Relaxed structures from a DFT study of Ti on Si's site at the C core of the 90° Shockley partial in SiC (F-43m)

They can include metastable forms and reference structures, such as a clean host or a free molecule. Learned potentials proposed many of the starting structures, and made any amorphous part.

The defect in the dipole's cell (C288Si287Ti, charge +2), relaxed in r2SCAN:
576
Lattice="15.0888 -15.1411 0.0158 16.9147 15.1411 -0.0209 0 0 12.3218" pbc="T T T"
C 8.446 -7.87 0.012
Si 15.609 -7.252 0.005
C 15.643 -5.362 0.005
C 20.923 -5.39 0.007
Si 22.695 -4.797 0.022
Si 6.601 -4.702 0.009
Si 17.432 -4.735 0.004
C 22.743 -2.92 0.02
C 27.831 -2.903 0.015
C 6.527 -2.804 0.005
C 12.188 -2.82 0.003
C 17.535 -2.846 0.001
Si 2.876 -2.202 0.008
Si 14.031 -2.2 0.004
C 2.63 -0.31 0.022
C 14.282 -0.314 0.006
Si 6.042 0.374 0.026
C 16.278 2.212 -0.001
C 27.274 2.177 -0.002
Si 18.087 2.843 -0.005
Si 23.567 2.782 0.045
Si 12.828 2.904 -0.001
C 18.156 4.733 0
C 23.553 4.705 0.01
C 12.865 4.764 0.006
Si 25.359 5.346 -0.003
Si 14.632 5.381 0.003
Si 19.955 5.352 0.002
C 9.34 7.241 0
C 14.636 7.257 0.006
C 19.969 7.252 0
Si 11.103 7.857 0.022
Si 16.402 7.889 0
Si 21.757 7.886 0.002
C 16.363 9.777 -0.004
C 21.732 9.791 -0.006
Si 12.82 10.363 0.009
Si 18.127 10.407 -0.008
C 18.033 12.3 -0.016
Si 14.46 12.913 -0.015
Si 10.934 0.506 0.11
C 11.076 9.719 0.05
Si 24.505 -2.337 0.155
C 25.065 -0.543 0.481
Si 8.785 0.517 1.197
C 26.526 -0.481 1.324
C 13.055 -12.93 1.543
Si 14.815 -12.29 1.547
C 14.741 -10.404 1.546
C 20.032 -10.369 1.532
Si 11.146 -9.781 1.548
Si 16.505 -9.768 1.546
C 11.139 -7.87 1.545
C 16.49 -7.885 1.545
C 21.775 -7.886 1.541
Si 18.259 -7.253 1.545
Si 12.935 -7.247 1.547
C 18.287 -5.375 1.544
C 7.55 -5.296 1.546
C 12.968 -5.346 1.547
Si 20.061 -4.764 1.548
Si 9.366 -4.668 1.511
Si 14.773 -4.729 1.546
C 20.14 -2.888 1.542
C 14.876 -2.835 1.548
C 9.404 -2.732 1.458
Si 11.325 -2.162 1.527
Si 16.696 -2.206 1.54
C 22.175 -0.447 1.496
C 16.934 -0.319 1.526
Si 18.77 0.309 1.499
Si 30.168 0.319 1.509
C 3.262 2.229 1.532
C 13.643 2.224 1.54
C 18.967 2.197 1.527
C 8.447 2.318 1.472
Si 20.81 2.797 1.528
Si 26.295 2.792 1.537
Si 4.979 2.91 1.514
Si 15.43 2.855 1.54
Si 10.204 2.953 1.531
C 15.495 4.739 1.542
C 20.854 4.706 1.539
C 26.272 4.712 1.532
C 10.219 4.794 1.54
Si 6.696 5.405 1.511
Si 11.991 5.385 1.545
Si 17.279 5.369 1.54
C 17.291 7.26 1.54
C 22.669 7.257 1.545
Si 13.748 7.877 1.547
Si 19.073 7.888 1.538
C 13.711 9.753 1.549
C 19.042 9.787 1.534
Si 15.461 10.398 1.536
Si 20.82 10.425 1.533
C 15.368 12.285 1.523
Si 17.107 12.929 1.522
C 16.892 14.823 1.514
Si 23.545 -7.294 1.553
Si 7.546 -7.231 1.555
C 23.536 -5.451 1.563
Si 25.282 -4.834 1.63
C 3.826 -2.815 1.553
Si 21.916 -2.301 1.557
Si 26.939 -2.323 1.563
Si 5.607 -2.157 1.566
C 5.334 -0.265 1.607
C 11.717 -0.294 1.586
Si 3.468 0.349 1.559
Si 13.494 0.342 1.554
C 24.458 2.248 1.612
Si 22.659 5.333 1.557
C 11.988 7.243 1.556
C 25.238 -2.985 1.721
Ti 24.056 0.26 1.961
C 9.087 -0.278 2.93
Si 8.59 -2.12 3.033
C 29.269 -0.332 3.007
Si 21.367 0.243 3.028
Si 27.387 0.281 2.975
Si 7.58 2.957 3.022
C 7.58 4.8 3.047
C 15.717 -12.925 3.086
Si 17.461 -12.28 3.089
C 12.056 -10.414 3.086
C 17.395 -10.402 3.086
Si 13.836 -9.778 3.086
Si 19.147 -9.759 3.082
C 8.445 -7.874 3.094
C 13.825 -7.883 3.085
C 19.13 -7.893 3.084
Si 15.608 -7.255 3.085
Si 20.892 -7.278 3.083
Si 10.24 -7.228 3.083
C 15.643 -5.365 3.085
C 20.896 -5.427 3.089
C 10.257 -5.298 3.073
Si 22.662 -4.858 3.099
Si 12.081 -4.705 3.086
Si 17.43 -4.738 3.084
Si 6.651 -4.648 3.092
C 22.653 -3.039 3.104
C 27.84 -2.899 3.1
C 12.158 -2.802 3.094
C 17.529 -2.85 3.081
C 6.647 -2.672 3.09
Si 2.867 -2.203 3.086
Si 14.021 -2.195 3.089
Si 19.324 -2.231 3.078
C 2.632 -0.309 3.086
C 14.28 -0.309 3.104
C 19.55 -0.341 3.056
Si 0.819 0.327 3.068
Si 16.105 0.326 3.08
Si 10.868 0.361 3.102
C 21.685 2.142 3.084
C 11.015 2.241 3.064
C 16.284 2.212 3.076
C 27.246 2.177 3.055
C 5.828 2.343 3.066
Si 18.094 2.84 3.07
Si 29.037 2.827 3.057
Si 12.795 2.863 3.078
C 12.847 4.737 3.084
C 18.161 4.734 3.076
C 23.553 4.7 3.123
Si 25.363 5.341 3.081
Si 9.344 5.403 3.076
Si 14.622 5.368 3.082
Si 19.962 5.354 3.078
C 9.338 7.25 3.084
C 14.629 7.247 3.085
C 19.979 7.262 3.077
Si 11.108 7.848 3.101
Si 16.397 7.884 3.079
Si 21.772 7.902 3.082
C 11.088 9.697 3.128
C 16.36 9.772 3.075
C 21.763 9.829 3.073
Si 12.823 10.361 3.094
Si 18.123 10.405 3.072
C 18.027 12.297 3.062
Si 14.458 12.919 3.054
Si 5.989 0.505 3.185
Si 23.559 2.782 3.167
Si 24.328 -2.37 3.31
C 23.787 -0.604 3.921
Si 8.128 0.522 4.283
C 22.259 -0.522 4.461
C 13.041 -12.936 4.619
Si 14.808 -12.296 4.625
C 14.736 -10.408 4.627
C 20.032 -10.367 4.63
Si 11.151 -9.779 4.627
Si 16.502 -9.772 4.627
C 11.14 -7.87 4.622
C 16.487 -7.888 4.626
C 21.778 -7.884 4.624
Si 18.256 -7.257 4.624
Si 23.547 -7.286 4.641
Si 7.544 -7.234 4.635
Si 12.935 -7.248 4.624
C 18.281 -5.381 4.626
C 23.545 -5.438 4.649
C 7.549 -5.301 4.632
C 12.969 -5.349 4.622
Si 20.054 -4.775 4.627
Si 9.363 -4.671 4.625
Si 14.773 -4.731 4.624
C 20.118 -2.905 4.628
C 3.812 -2.829 4.621
C 14.877 -2.84 4.624
C 9.399 -2.734 4.626
Si 21.885 -2.346 4.63
Si 26.957 -2.279 4.635
Si 5.583 -2.162 4.626
Si 16.694 -2.207 4.621
C 26.722 -0.385 4.552
C 16.928 -0.32 4.618
Si 3.422 0.347 4.636
Si 13.446 0.346 4.644
Si 18.742 0.312 4.6
Si 30.148 0.313 4.567
C 3.258 2.23 4.618
C 13.635 2.223 4.621
C 18.954 2.201 4.612
C 8.438 2.32 4.559
Si 20.789 2.809 4.614
Si 26.341 2.808 4.633
Si 4.979 2.915 4.622
Si 10.198 2.914 4.598
Si 15.429 2.851 4.616
C 15.494 4.736 4.62
C 20.845 4.714 4.622
C 26.281 4.714 4.617
C 10.216 4.769 4.611
Si 22.649 5.343 4.645
Si 6.698 5.404 4.598
Si 11.987 5.376 4.626
Si 17.279 5.366 4.617
C 11.987 7.236 4.638
C 17.29 7.256 4.618
C 22.665 7.262 4.627
Si 13.748 7.87 4.627
Si 19.071 7.884 4.617
C 13.715 9.744 4.627
C 19.038 9.781 4.611
Si 15.461 10.397 4.614
Si 20.816 10.417 4.612
C 15.368 12.288 4.599
Si 17.108 12.93 4.599
C 16.89 14.824 4.579
Si 25.305 -4.84 4.689
C 25.289 -3 4.75
Si 11.294 -2.163 4.651
C 5.2 -0.287 4.674
C 11.574 -0.273 4.69
C 24.562 2.136 4.732
Si 24.979 0.24 5.003
C 7.825 -0.289 5.999
Si 8.323 -2.155 6.106
C 19.612 -0.343 6.111
C 29.364 -0.338 6.123
Si 21.486 0.244 6.066
Si 27.567 0.261 6.084
C 21.687 2.147 6.137
C 5.874 2.257 6.147
Si 7.584 2.943 6.11
C 7.579 4.789 6.132
C 18.033 12.3 6.143
Si 14.471 12.908 6.143
C 15.713 -12.926 6.166
Si 17.457 -12.279 6.17
C 12.055 -10.413 6.168
C 17.397 -10.397 6.167
Si 13.836 -9.777 6.168
Si 19.147 -9.741 6.163
C 8.442 -7.881 6.175
C 13.823 -7.882 6.167
C 19.138 -7.872 6.165
Si 15.606 -7.254 6.167
Si 20.906 -7.255 6.165
Si 10.24 -7.244 6.164
C 15.641 -5.364 6.167
C 20.927 -5.385 6.169
C 10.27 -5.327 6.153
Si 22.702 -4.79 6.187
Si 6.6 -4.703 6.171
Si 12.088 -4.719 6.163
Si 17.428 -4.736 6.165
C 22.755 -2.908 6.19
C 27.847 -2.917 6.171
C 6.526 -2.805 6.166
C 12.187 -2.822 6.164
C 17.528 -2.847 6.164
Si 2.876 -2.202 6.168
Si 14.03 -2.202 6.165
Si 19.326 -2.226 6.158
C 2.631 -0.31 6.181
C 14.281 -0.315 6.166
Si 0.81 0.326 6.155
Si 16.093 0.325 6.153
Si 6.042 0.373 6.187
C 16.278 2.211 6.157
C 27.27 2.157 6.161
C 11.063 2.341 6.155
Si 18.086 2.842 6.153
Si 23.541 2.752 6.218
Si 29.044 2.831 6.151
Si 12.828 2.903 6.16
C 18.155 4.732 6.159
C 23.549 4.681 6.182
C 12.865 4.763 6.166
Si 25.351 5.329 6.16
Si 9.346 5.39 6.151
Si 14.632 5.38 6.163
Si 19.954 5.35 6.161
C 9.341 7.238 6.161
C 14.636 7.256 6.166
C 19.968 7.251 6.16
Si 11.107 7.849 6.183
Si 16.401 7.888 6.159
Si 21.755 7.885 6.164
C 11.085 9.706 6.213
C 16.363 9.776 6.155
C 21.731 9.79 6.155
Si 12.827 10.355 6.168
Si 18.127 10.407 6.152
Si 24.526 -2.321 6.326
Si 10.935 0.506 6.271
C 25.081 -0.5 6.801
Si 8.786 0.516 7.358
C 26.604 -0.493 7.49
C 9.404 -2.733 7.619
C 8.447 2.318 7.633
C 13.058 -12.933 7.703
Si 14.815 -12.292 7.708
C 14.74 -10.405 7.707
C 20.032 -10.368 7.693
Si 11.131 -9.804 7.71
Si 16.505 -9.768 7.707
C 11.13 -7.885 7.706
C 16.491 -7.884 7.706
C 21.777 -7.885 7.702
Si 12.929 -7.255 7.708
Si 18.261 -7.25 7.705
Si 23.548 -7.294 7.713
Si 7.544 -7.236 7.716
C 23.544 -5.45 7.722
C 12.964 -5.352 7.708
C 18.29 -5.371 7.705
C 7.549 -5.299 7.706
Si 20.066 -4.756 7.708
Si 9.365 -4.671 7.672
Si 14.77 -4.732 7.708
C 20.145 -2.873 7.702
C 3.825 -2.814 7.714
C 14.872 -2.837 7.71
Si 21.922 -2.278 7.716
Si 26.967 -2.331 7.72
Si 5.607 -2.157 7.726
Si 11.324 -2.164 7.689
Si 16.691 -2.207 7.703
C 22.165 -0.388 7.657
C 11.717 -0.295 7.747
C 16.926 -0.319 7.69
Si 3.467 0.349 7.72
Si 13.494 0.341 7.715
Si 18.754 0.31 7.664
Si 30.179 0.315 7.667
C 3.262 2.229 7.693
C 13.643 2.223 7.701
C 18.958 2.198 7.689
Si 26.269 2.728 7.707
Si 20.796 2.801 7.693
Si 4.979 2.911 7.675
Si 15.431 2.855 7.7
Si 10.204 2.952 7.692
C 15.495 4.738 7.703
C 20.847 4.707 7.701
C 26.245 4.668 7.695
C 10.22 4.792 7.702
Si 22.654 5.327 7.722
Si 6.696 5.406 7.672
Si 11.992 5.383 7.707
Si 17.278 5.368 7.7
C 11.99 7.239 7.719
C 17.29 7.26 7.701
C 22.667 7.253 7.705
Si 13.749 7.875 7.709
Si 19.072 7.888 7.699
C 13.715 9.75 7.711
C 19.04 9.787 7.695
Si 15.463 10.396 7.697
Si 20.819 10.426 7.694
C 15.373 12.282 7.685
Si 17.111 12.928 7.682
C 16.9 14.822 7.674
Si 25.293 -4.84 7.786
C 5.334 -0.265 7.769
C 24.382 2.107 7.808
C 25.265 -2.998 7.873
Si 23.913 0.23 8.032
C 9.087 -0.279 9.09
Si 27.419 0.271 9.115
C 15.718 -12.925 9.248
C 12.054 -10.418 9.246
C 17.396 -10.401 9.247
Si 13.835 -9.779 9.246
Si 19.148 -9.757 9.242
C 13.824 -7.885 9.246
C 19.132 -7.89 9.244
Si 15.608 -7.255 9.246
Si 20.895 -7.274 9.243
Si 10.236 -7.233 9.243
C 15.644 -5.365 9.245
C 20.902 -5.42 9.247
C 10.255 -5.301 9.233
Si 12.079 -4.708 9.247
Si 17.431 -4.736 9.245
C 22.673 -3.026 9.25
C 17.53 -2.849 9.242
Si 2.867 -2.203 9.248
Si 19.323 -2.226 9.24
Si 8.589 -2.12 9.193
C 2.632 -0.309 9.248
C 19.542 -0.338 9.22
C 29.292 -0.334 9.168
Si 0.819 0.327 9.232
Si 16.102 0.327 9.244
Si 21.341 0.264 9.187
C 11.015 2.241 9.226
C 16.282 2.212 9.239
C 27.252 2.169 9.217
C 5.828 2.344 9.227
Si 18.091 2.841 9.235
Si 29.036 2.824 9.216
Si 12.795 2.863 9.239
Si 7.58 2.957 9.182
C 12.847 4.737 9.246
C 18.159 4.735 9.238
C 7.581 4.8 9.208
Si 25.353 5.329 9.241
Si 9.345 5.403 9.237
Si 14.622 5.367 9.244
Si 19.959 5.355 9.241
C 9.34 7.249 9.245
C 14.629 7.247 9.248
C 19.977 7.263 9.239
Si 16.397 7.884 9.242
Si 21.77 7.903 9.241
C 16.36 9.772 9.239
C 21.762 9.83 9.233
Si 18.123 10.405 9.234
C 18.027 12.297 9.225
Si 14.466 12.918 9.217
Si 17.462 -12.28 9.25
C 8.442 -7.882 9.253
Si 22.669 -4.85 9.254
Si 6.651 -4.648 9.252
C 27.85 -2.903 9.267
C 12.157 -2.803 9.255
C 6.646 -2.672 9.251
Si 14.02 -2.196 9.251
C 14.279 -0.309 9.267
Si 10.868 0.361 9.263
Si 5.989 0.505 9.347
C 21.66 2.154 9.256
Si 23.534 2.762 9.334
C 23.546 4.686 9.281
Si 11.109 7.848 9.263
C 11.092 9.696 9.29
Si 12.827 10.36 9.257
Si 24.355 -2.355 9.419
C 23.841 -0.52 9.873
Si 8.128 0.522 10.443
C 22.309 -0.51 10.569
C 26.749 -0.369 10.694
Si 30.146 0.314 10.732
C 8.438 2.321 10.72
C 16.889 14.825 10.745
C 13.042 -12.934 10.78
Si 14.809 -12.296 10.785
C 14.737 -10.407 10.787
C 20.032 -10.366 10.79
Si 11.153 -9.776 10.787
Si 16.503 -9.771 10.787
C 11.142 -7.868 10.782
C 16.489 -7.887 10.786
C 21.778 -7.883 10.784
Si 18.258 -7.255 10.784
Si 23.547 -7.285 10.799
Si 7.543 -7.232 10.793
Si 12.936 -7.247 10.785
C 18.285 -5.378 10.786
C 23.543 -5.436 10.806
C 7.549 -5.299 10.791
C 12.97 -5.348 10.783
Si 20.059 -4.77 10.785
Si 25.299 -4.829 10.841
Si 9.363 -4.67 10.785
Si 14.775 -4.73 10.785
C 20.131 -2.897 10.782
C 3.812 -2.828 10.783
C 14.879 -2.839 10.785
C 9.399 -2.734 10.787
Si 21.904 -2.338 10.772
Si 26.952 -2.267 10.791
Si 5.583 -2.162 10.787
Si 11.293 -2.163 10.812
Si 16.696 -2.206 10.783
C 5.199 -0.287 10.836
C 16.929 -0.319 10.782
Si 3.421 0.347 10.798
Si 13.446 0.346 10.806
Si 18.745 0.314 10.767
C 3.258 2.231 10.779
C 13.634 2.223 10.783
C 18.951 2.203 10.779
Si 20.785 2.814 10.783
Si 26.345 2.816 10.786
Si 4.979 2.915 10.783
Si 10.198 2.914 10.759
Si 15.428 2.852 10.779
C 15.494 4.736 10.783
C 20.843 4.718 10.786
C 26.284 4.719 10.776
C 10.216 4.769 10.772
Si 22.648 5.349 10.799
Si 6.698 5.405 10.758
Si 11.987 5.377 10.788
Si 17.278 5.366 10.78
C 11.987 7.238 10.802
C 17.29 7.257 10.781
C 22.664 7.266 10.784
Si 13.748 7.872 10.79
Si 19.072 7.884 10.779
C 13.714 9.747 10.793
C 19.039 9.781 10.773
Si 15.46 10.399 10.778
Si 20.816 10.418 10.773
C 15.366 12.29 10.767
Si 17.107 12.931 10.763
C 25.273 -2.983 10.891
C 11.573 -0.273 10.852
C 24.566 2.148 10.878
Si 24.994 0.265 11.06
C 7.825 -0.288 12.16
Si 21.54 0.243 12.222
Si 27.546 0.283 12.245
C 15.712 -12.925 12.328
Si 17.457 -12.279 12.331
C 12.061 -10.405 12.328
C 17.396 -10.398 12.328
Si 13.84 -9.773 12.328
Si 19.146 -9.741 12.324
C 13.826 -7.878 12.327
C 19.137 -7.873 12.325
Si 20.905 -7.257 12.325
Si 10.244 -7.236 12.324
C 10.272 -5.322 12.313
Si 12.091 -4.716 12.324
Si 8.323 -2.154 12.266
Si 19.337 -2.226 12.317
C 19.637 -0.341 12.265
C 29.346 -0.333 12.292
Si 0.808 0.327 12.319
Si 16.095 0.326 12.316
C 21.71 2.15 12.299
C 5.874 2.257 12.308
C 11.062 2.342 12.316
Si 29.049 2.84 12.309
Si 7.584 2.944 12.27
C 7.579 4.79 12.293
Si 9.345 5.392 12.311
